First-principles data

atomic H adsorbed on Mo(321) precovered with 9.0 C per nm², 1.11 nm² cell by rev-vdW-DF2 (remark: the surface itself rearranges; the search may have missed a lower arrangement of the layer; may include a further rebuilding of the surface) -> shortest H-Mo distance (adsorbate H, surface Mo) 1.89 angstrom